Compound; Space group; Case; Method; Remark; Result
potassium nickel selenide KNi2Se2; I4/mmm; on the lattice of KNi2S2; DFT-PBEsol; -; "density of states within about 0.2 eV of the Fermi level 1.020 states/eV per atom; shear modulus (Hill average) 29.21 GPa; Young's modulus (Hill average) 78.50 GPa; elastic constant C11 130.5 GPa; elastic constant C12 74.47 GPa; elastic constant C13 70.06 GPa"
Ca-Au-Cd compound CaAuCd3; I4mm; -; DFT-HSE06; -; density of states within about 0.2 eV of the Fermi level 0.441 states/eV per atom
Nb-Al compound Nb2Al; I4/mmm; on the lattice of Nb2In; DFT-PBEsol; -; "density of states within about 0.2 eV of the Fermi level 1.089 states/eV per atom; mean Fermi velocity 2.886 10⁵ m/s; shear modulus (Hill average) 40.44 GPa; Young's modulus (Hill average) 106.3 GPa; elastic constant C11 147.6 GPa; elastic constant C12 114.6 GPa"
Mn-Fe-Pt-Ni compound MnFePt6Ni; Fmm2; -; DFT-PBEsol; -; "density of states within about 0.2 eV of the Fermi level 0.798 states/eV per atom; spin polarisation near the Fermi level 13.66 %; largest spin moment on one atom 3.390 μB"
Mg-Li compound MgLi3; Pm-3m; -; DFT-HSE06; -; density of states within about 0.2 eV of the Fermi level 0.372 states/eV per atom
barium yttrium cobalt oxide BaYCo2O5; P4/mmm; no spin; DFT-PBEsol; -; "density of states within about 0.2 eV of the Fermi level 1.020 states/eV per atom; energy relative to the ferromagnetic start 45.89 meV per Co atom"
Fe-Pt-Ni compound Fe4PtNi; P6/mmm; +2% biaxial strain in the (0001) plane; PBEsol+SOC; -; "density of states within about 0.2 eV of the Fermi level 1.363 states/eV per atom; largest spin moment on one atom 2.043 μB; largest orbital moment on one atom, in size 0.058 μB"
Ir5Ga3; Cmmm; -; MS0; -; density of states within about 0.2 eV of the Fermi level 0.720 states/eV per atom
strontium gold antimonide SrAu4Sb2; R-3m; -; DFT-r2SCAN; -; density of states within about 0.2 eV of the Fermi level 0.208 states/eV per atom
tantalum boride Ta3B2; P4/mbm; +1% uniaxial strain along [100]; DFT-PBEsol; -; "density of states within about 0.2 eV of the Fermi level 0.269 states/eV per atom; energy relative to the unstrained cell 1.739 meV/atom; uniaxial stress, positive in tension 4.849 GPa"
Al3BN2Sb2; Pm; on the lattice of Ga3BN2Sb2; BEEF-vdW; -; density of states within about 0.2 eV of the Fermi level 0.242 states/eV per atom
W-Mo-Ni compound WMo2Ni; P4/mmm; -; DFT-r2SCAN; -; "density of states within about 0.2 eV of the Fermi level 0.794 states/eV per atom; mean Fermi velocity 5.215 10⁵ m/s; shear modulus (Hill average) 78.65 GPa; Young's modulus (Hill average) 214.7 GPa; elastic constant C11 305.5 GPa; elastic constant C12 244.3 GPa"
Co3Ga2In2; R-3m; +1.5% biaxial strain in the (10-10) plane, other dimensions held; DFT-PBEsol; -; "density of states within about 0.2 eV of the Fermi level 0.884 states/eV per atom; energy relative to the unstrained cell 6.173 meV/atom; mean in-plane stress, positive in tension 4.481 GPa"
LaZnGa3; I-4m2; -; DFT-r2SCAN; -; density of states within about 0.2 eV of the Fermi level 0.248 states/eV per atom
Rh-Pt-Al compound RhPtAl2; Fm-3m; -; DFT-r2SCAN; -; "density of states within about 0.2 eV of the Fermi level 0.620 states/eV per atom; mean Fermi velocity 5.083 10⁵ m/s"
zirconium nitride Zr4N5; I4/m; -; DFT-PBEsol; -; density of states within about 0.2 eV of the Fermi level 0.187 states/eV per atom
Lu2Fe2O3Se2; I4/mmm; -; DFT-PBEsol; doubtful; density of states within about 0.2 eV of the Fermi level 0.523 states/eV per atom
calcium selenide Ca4Se3; R-3m; +0.5% biaxial strain in the (11-20) plane; DFT (LDA); -; density of states within about 0.2 eV of the Fermi level 0.191 states/eV per atom
V-Rh-Au compound VRhAu; I4mm; on the lattice of NbRhAu; DFT-r2SCAN; -; "density of states within about 0.2 eV of the Fermi level 0.606 states/eV per atom; mean Fermi velocity 2.882 10⁵ m/s; spin polarisation near the Fermi level 34.02 %; largest spin moment on one atom 1.053 μB"
Ta-Nb-Pd compound TaNbPd; P4/nmm; -4.5% biaxial strain in the (001) plane; SCAN+rVV10; -; density of states within about 0.2 eV of the Fermi level 0.685 states/eV per atom
ZrCoNi2Al4; P4/mmm; -; WC; -; density of states within about 0.2 eV of the Fermi level 0.530 states/eV per atom
zinc copper oxide Zn3CuO4; P-43m; -; PBEsol+SOC; doubtful: the average over energy may be far from the value at the Fermi level itself, and can even change the other way; density of states within about 0.2 eV of the Fermi level 0.609 states/eV per atom
Fe-Ti-Ga compound FeTi2Ga2; P4/mbm; +3% biaxial strain in the (001) plane, other dimensions held; DFT-PBEsol; -; "density of states within about 0.2 eV of the Fermi level 0.706 states/eV per atom; spin polarisation near the Fermi level 1.31 %; largest spin moment on one atom 1.938 μB; mean in-plane stress, positive in tension 8.026 GPa"
scandium selenide Sc2Se3; Immm; on the lattice of Ag2Se3; DFT-HSE06; -; density of states within about 0.2 eV of the Fermi level 0.543 states/eV per atom
Hf2C; P-3m1; -; DFT-HSE06; -; "density of states within about 0.2 eV of the Fermi level 0.500 states/eV per atom; mean Fermi velocity 4.222 10⁵ m/s"
Ta2TiSiC4; P3m1; -; TM; -; density of states within about 0.2 eV of the Fermi level 0.473 states/eV per atom
1T-TiS2; P-3m1; +1% uniaxial strain along [0001]; rev-vdW-DF2; -; "density of states within about 0.2 eV of the Fermi level 0.176 states/eV per atom; mean Fermi velocity 2.929 10⁵ m/s; energy relative to the unstrained cell 0.048 meV/atom; uniaxial stress, positive in tension 0.353 GPa"
Pt-Au compound Pt2Au3; R-3m; at 8 GPa; DFT-PBEsol; -; density of states within about 0.2 eV of the Fermi level 0.434 states/eV per atom
Y2AuPt3; P4mm; -; vdW-DF-cx; doubtful; density of states within about 0.2 eV of the Fermi level 0.429 states/eV per atom
W6PtRh; P4/mmm; at 4.5 GPa; DFT (LDA); -; density of states within about 0.2 eV of the Fermi level 0.894 states/eV per atom
V5Ru3; P4/mmm; -; DFT-PBEsol; -; density of states within about 0.2 eV of the Fermi level 1.073 states/eV per atom
GdPd2Al3; P6/mmm; -; PBEsol+SOC; -; "density of states within about 0.2 eV of the Fermi level 0.469 states/eV per atom; largest spin moment on one atom 6.774 μB; largest orbital moment on one atom, in size 0.041 μB"